When Ba4Tc3O10 in I4/mmm is calculated with r²SCAN shifted to the HSE06 gap, the direct absorption onset at α = 1 μm⁻¹ is 3.13 eV, the calculated blueshift of the absorption onset from the bandgap is 0.40 eV, the direct absorption onset at α = 10 μm⁻¹ is 3.23 eV, the direct absorption coefficient at 589 nm is 0.00 per μm and the limiting efficiency of a 0.5-micrometre-thick solar cell based on the direct absorption spectrum is 3.0 %. We ran r²SCAN shifted to the HSE06 gap on Bi2SnO5 in Pnma and found that its direct absorption onset at α = 1 μm⁻¹ is 3.32 eV, its calculated blueshift of the absorption onset from the bandgap is 0.77 eV, its direct absorption onset at α = 10 μm⁻¹ is 4.17 eV, its direct absorption coefficient at 589 nm is 0.00 per μm and its limiting efficiency of a 0.5-micrometre-thick solar cell based on the direct absorption spectrum is 1.6 %. When C8H20ClLiO8 in C2/c is calculated with r²SCAN+rVV10 shifted to the HSE06 gap, the direct absorption onset at α = 1 μm⁻¹ is 7.63 eV, the calculated blueshift of the absorption onset from the bandgap is 0.06 eV, the direct absorption onset at α = 10 μm⁻¹ is 8.55 eV, the direct absorption coefficient at 589 nm is 0.00 per μm and the limiting efficiency of a 0.5-micrometre-thick solar cell based on the direct absorption spectrum is 0.0 %. We ran r²SCAN shifted to the HSE06 gap on Sr2MgTeO6 in C2/m and found that its direct absorption onset at α = 1 μm⁻¹ is 5.33 eV, its calculated blueshift of the absorption onset from the bandgap is 0.74 eV, its direct absorption onset at α = 10 μm⁻¹ is 5.87 eV, its direct absorption coefficient at 589 nm is 0.00 per μm and its limiting efficiency of a 0.5-micrometre-thick solar cell based on the direct absorption spectrum is 0.0 %. When K5NaF6 in C2/m is calculated with r²SCAN shifted to the HSE06 gap, the direct absorption onset at α = 1 μm⁻¹ is 8.23 eV, the calculated blueshift of the absorption onset from the bandgap is 0.01 eV, the direct absorption onset at α = 10 μm⁻¹ is 8.90 eV, the direct absorption coefficient at 589 nm is 0.00 per μm and the limiting efficiency of a 0.5-micrometre-thick solar cell based on the direct absorption spectrum is 0.0 %. We ran r²SCAN+rVV10 shifted to the HSE06 gap on K2ZrI2Br4 in C2/m and found that its direct absorption onset at α = 1 μm⁻¹ is 3.36 eV, its calculated blueshift of the absorption onset from the bandgap is 0.03 eV, its direct absorption onset at α = 10 μm⁻¹ is 3.44 eV, its direct absorption coefficient at 589 nm is 0.00 per μm and its limiting efficiency of a 0.5-micrometre-thick solar cell based on the direct absorption spectrum is 1.9 %. When PbNbVO6 in P3 is calculated with r²SCAN shifted to the HSE06 gap, the direct absorption onset at α = 1 μm⁻¹ is 3.27 eV, the calculated blueshift of the absorption onset from the bandgap is 0.32 eV, the direct absorption onset at α = 10 μm⁻¹ is 3.58 eV, the direct absorption coefficient at 589 nm is 0.00 per μm and the limiting efficiency of a 0.5-micrometre-thick solar cell based on the direct absorption spectrum is 2.1 %. When Ca3PbBr6Cl2 in C2/m is calculated with r²SCAN+rVV10 shifted to the HSE06 gap, the direct absorption onset at α = 1 μm⁻¹ is 4.70 eV, the calculated blueshift of the absorption onset from the bandgap is 0.12 eV, the direct absorption onset at α = 10 μm⁻¹ is 5.02 eV, the direct absorption coefficient at 589 nm is 0.00 per μm and the limiting efficiency of a 0.5-micrometre-thick solar cell based on the direct absorption spectrum is 0.0 %. We ran r²SCAN+U+rVV10 shifted to the HSE06 gap on TlAgMnI4 in I-4 and found that its direct absorption onset at α = 1 μm⁻¹ is 3.78 eV, its calculated blueshift of the absorption onset from the bandgap is 0.21 eV, its direct absorption onset at α = 10 μm⁻¹ is 4.06 eV, its direct absorption coefficient at 589 nm is 0.00 per μm and its limiting efficiency of a 0.5-micrometre-thick solar cell based on the direct absorption spectrum is 0.5 %. We ran r²SCAN shifted to the HSE06 gap on TlAs3O8 in P-3 and found that its direct absorption onset at α = 1 μm⁻¹ is 4.59 eV, its calculated blueshift of the absorption onset from the bandgap is 1.02 eV, its direct absorption onset at α = 10 μm⁻¹ is 4.70 eV, its direct absorption coefficient at 589 nm is 0.00 per μm and its limiting efficiency of a 0.5-micrometre-thick solar cell based on the direct absorption spectrum is 0.0 %. When La4Zr3O12 in P-1 is calculated with r²SCAN shifted to the HSE06 gap, the direct absorption onset at α = 1 μm⁻¹ is 5.69 eV, the calculated blueshift of the absorption onset from the bandgap is 0.22 eV, the direct absorption onset at α = 10 μm⁻¹ is 6.04 eV, the direct absorption coefficient at 589 nm is 0.00 per μm and the limiting efficiency of a 0.5-micrometre-thick solar cell based on the direct absorption spectrum is 0.0 %. When Ca2LaNbO6 in R3 is calculated with r²SCAN shifted to the HSE06 gap, the direct absorption onset at α = 1 μm⁻¹ is 5.41 eV, the calculated blueshift of the absorption onset from the bandgap is 0.09 eV, the direct absorption onset at α = 10 μm⁻¹ is 5.45 eV, the direct absorption coefficient at 589 nm is 0.00 per μm and the limiting efficiency of a 0.5-micrometre-thick solar cell based on the direct absorption spectrum is 0.0 %. We ran r²SCAN shifted to the HSE06 gap on Sr4(BO3)2(O2) in P-1 and found that its direct absorption onset at α = 1 μm⁻¹ is 5.57 eV, its calculated blueshift of the absorption onset from the bandgap is 0.69 eV, its direct absorption onset at α = 10 μm⁻¹ is 6.92 eV, its direct absorption coefficient at 589 nm is 0.00 per μm and its limiting efficiency of a 0.5-micrometre-thick solar cell based on the direct absorption spectrum is 0.0 %. When RaH2 in P63/mmc is calculated with r²SCAN shifted to the HSE06 gap+SOC, the direct absorption onset at α = 1 μm⁻¹ is 3.72 eV, the calculated blueshift of the absorption onset from the bandgap is 0.93 eV, the direct absorption onset at α = 10 μm⁻¹ is 4.19 eV, the direct absorption coefficient at 589 nm is 0.00 per μm and the limiting efficiency of a 0.5-micrometre-thick solar cell based on the direct absorption spectrum is 0.4 %. When Cs3V5O14 in P31m is calculated with r²SCAN shifted to the HSE06 gap, the direct absorption onset at α = 1 μm⁻¹ is 3.55 eV, the calculated blueshift of the absorption onset from the bandgap is 0.08 eV, the direct absorption onset at α = 10 μm⁻¹ is 3.66 eV, the direct absorption coefficient at 589 nm is 0.00 per μm and the limiting efficiency of a 0.5-micrometre-thick solar cell based on the direct absorption spectrum is 1.1 %. When KAlP4O12 in C2/m is calculated with r²SCAN shifted to the HSE06 gap, the direct absorption onset at α = 1 μm⁻¹ is 8.24 eV, the calculated blueshift of the absorption onset from the bandgap is 0.98 eV, the direct absorption onset at α = 10 μm⁻¹ is 9.37 eV, the direct absorption coefficient at 589 nm is 0.00 per μm and the limiting efficiency of a 0.5-micrometre-thick solar cell based on the direct absorption spectrum is 0.0 %.